Calculated properties

We ran HSE06-D3(BJ)//r2SCAN+rVV10 with a CCSD(T) cluster correction on the reaction O-H* + O-Sn(OH)3* → (O)2Sn(OH)2* + H2O (condensation; following O-H* + SnCl4 → O-SnCl3* + HCl and then O-SnCl3* + H2O → O-SnCl2(OH)* + HCl and then O-SnCl2(OH)* + H2O → O-SnCl(OH)2* + HCl and then O-SnCl(OH)2* + H2O → O-Sn(OH)3* + HCl; the grafted Sn is bonded to one O and one OH of the surface) on a-SiO2 slab with a surface OH concentration of 4.1 per nm² (1.45 nm² cell) (remark: not checked against measurements; one patch of a glass that a learned potential made) and found that its Ea is 0.47 eV, its transition-state energy relative to the adsorbed products is 0.82 eV and its overall energy barrier including desorption (largest rise from any state to a subsequent one) is 0.79 eV.
When the reaction Br* + H* → HBr(g) (recombinative desorption) at facing atoms of two dimer rows (Ge-Br and Ge-H) on otherwise clean germanium (001)-(2×1) surface (2.56 nm² cell) is calculated with rev-vdW-DF2//r2SCAN+rVV10 (remark: r2SCAN+rVV10 missed its lab check on barriers; no saddle was found), the Ea is 1.51 eV.
When the reaction O-H* + O-Si(SiCl3)Cl2* → (O)2Si(SiCl3)Cl* + HCl (later ligand exchange; following O-H* + Si2Cl6 → O-Si(SiCl3)Cl2* + HCl; the grafted Si is bonded to one O of the surface; SiCl3 = trichlorosilyl) on Si(100)-(2×1) with one OH and one H per dimer, all OH on the same side of the dimer row (1.18 nm² cell) is calculated with ωB97M-V//r2SCAN+rVV10 with a CCSD(T) cluster correction (remark: r2SCAN+rVV10 missed its lab check on barriers; may be largely strain), the ΔE‡ (largest minimum-to-saddle-point energy rise) is 1.14 eV and the Ea,rev (largest minimum-to-saddle rise) is 0.49 eV.
When the reaction N-H* + YCp3 → N-Y(C5H5)2* + CpH (first ligand exchange) on β-Si3N4(0001) with respective NH2 and NH surface densities of 6.0 and 6.0 nm⁻² (1.50 nm² cell) is calculated with HSE06-D3(BJ)//r2SCAN+rVV10 with a ωB97M-V cluster correction (remark: r2SCAN+rVV10 missed its lab check on barriers), the activation energy from the adsorbed state is 1.95 eV, the energy of the activated complex with the isolated reactants taken as zero is 0.77 eV, the transition-state energy relative to the adsorbed products is 0.88 eV and the overall energy barrier including desorption (largest rise from any state to a subsequent one) is 1.95 eV.
When the reaction O-H* + (O)2BCl* → (O)3B* + HCl (later ligand exchange; following O-H* + BCl3 → O-BCl2* + HCl and then O-H* + O-BCl2* → (O)2BCl* + HCl; the grafted B is bonded to two O and one OH of the surface) on hydroxylated α-Al2O3(0001), with 15.3 bridging OH per nm² (1.37 nm² cell) is calculated with rev-vdW-DF2//r2SCAN+rVV10 (remark: r2SCAN+rVV10 missed its lab check on barriers), the Ea is 0.19 eV, the barrier for the back reaction of the adsorbed products is 0.40 eV and the overall energy barrier including desorption (largest rise from any state to a later one) is 0.49 eV.
We ran r2SCAN+rVV10 on the etch step (*NH)2(*O)Si(OH) + HF(g) → (*NH)2SiF(OH) + *OH (HF breaking the Si-O back bond, with a neighbouring group of the surface as the proton's relay) on amorphous Si2N2O with 1.7 NH2, 3.4 OH and 3.4 NH per nm² (at the Si that starts bonded to O at 1.62, O at 1.66, N at 1.70 and N at 1.73 Å, whose 1.66 Å bond breaks, 1.18 nm² cell) (remark: this method missed its lab check on barriers; a higher saddle may lie on the way; its edge-sharing tetrahedra may be unusually reactive; one patch of a glass that a learned potential made; one site of one small amorphous model; the saddle covers only a later part of the step; the surface is metastable, as it has a lower form) and found that its activation energy from the adsorbed state is 2.56 eV.
When the reaction AsH2C(CH3)3(g) + CH3* → AsHC(CH3)3* + CH4(g) (exchange with a surface group; the molecule's H atom bonds to the surface group's C atom, and the rest of the molecule stays on the surface) at a surface In atom on otherwise clean InAs(110) (a neighbouring As bears H, 1.57 nm² cell) is calculated with RPBE//r2SCAN+rVV10 (remark: not checked against measurements), the activation energy from the adsorbed state is 1.12 eV, the ΔE‡ measured from the infinitely separated reactants is 1.05 eV and the barrier for the back reaction of the adsorbed products is 1.62 eV.
We ran r2SCAN+rVV10 on the ligand transfer F* + TiCl4 → Cl* + TiFCl3, which hands Cl to a top Al atom (originally bonded to 5 F) on amorphous AlF3 (1.39 nm² cell) (remark: this method missed its lab check on barriers; a lower path may exist; one site of one small amorphous model; the barrier may be largely the molecule's release from another site) and found that its activation energy from the adsorbed state is 0.75 eV, its relative energy of the transition state, with the separated reactants as zero is -0.07 eV, its ETS − E_products(ads) is 0.94 eV and its overall barrier including desorption (largest rise from any state to a later one) is 1.13 eV.
When the reaction Ge-Se + H2S → Ge-SH + H-Se of one molecule with one Ge-Se bond in amorphous-phase GeSe2 (at one 2.39 Å bond picked as typical, with the attacked Ge bonded to 4 Se, and the leaving Se to 1 Se and 1 Ge at an angle of 102° to the bond) is calculated with PBE0-D3(BJ) on r2SCAN+rVV10 geometries (remark: barely checked against measurements; a learned potential made the glass; probably about 0.2 eV too low, to judge by coupled cluster on molecules; the highest of 3 saddles), the activation energy Ea from the lowest-energy pre-reaction state at the bond is 0.73 eV.
When the reaction O-H* + AlCl3 → O-AlCl2* + HCl (first ligand exchange) on hydroxylated monoclinic HfO2(-111), with 2.3 terminal OH, 2.3 bridging OH and 2.3 H2O per nm² (1.31 nm² cell) is calculated with r2SCAN+rVV10 (remark: this method missed its lab check on barriers; other bonds change too), the activation energy from the adsorbed state is 0.72 eV, the energy of the activated complex with the isolated reactants taken as zero is -2.32 eV, the transition-state energy relative to the adsorbed products is 0.46 eV and the overall energy barrier including desorption (largest rise from any state to a subsequent one) is 0.92 eV.
When the reaction I* + H* → HI(g) (recombinative desorption) at two top atoms that face each other across a trough (Si-I and Ge-H) on otherwise H-passivated Si(110) surface (1.25 nm² cell) is calculated with RPBE//r2SCAN+rVV10 (remark: r2SCAN+rVV10 missed its lab check on barriers; no saddle was found), the Ea is 2.24 eV.
We ran rev-vdW-DF2//r2SCAN+rVV10 on the etch step CH3Cl(g) → CH3 (on 1 P) + Cl (on 1 In) (CH3Cl breaking its C-Cl bond) on unpassivated InP(110) surface (1.47 nm² cell) (remark: not checked against measurements) and found that its activation energy from the adsorbed state is 0.54 eV, its relative energy of the transition state, with the separated reactants as zero is 0.05 eV and its barrier height for the reverse reaction is 1.69 eV.